Ca2SiTe4 in I-42m | LDA | average electron effective mass: 0.58 m_e
RbLi2SeCl in I4mm | SCAN+rVV10 (remark: doubtful: the cell isn't fully relaxed) | average electron effective mass: 0.41 m_e
Bi3ScSe3Te3 in R3m | optPBE-vdW | average electron effective mass: 0.21 m_e
AlAsBN in R3m | LMBJ | average electron effective mass: 0.39 m_e
Ba$_5$OSSb$_2$ in P4/mmm | r²SCAN | average electron effective mass: 0.27 m_e
CaPbTe2 in P4/mmm | r²SCAN | average electron effective mass: 0.15 m_e
AlZnCl₄ in P1̄ | r2SCAN+D3(BJ) | average electron effective mass: 0.73 m_e
K$_6$O$_2$Te in P$\bar{3}$1m | MVS | average electron effective mass: 0.42 m_e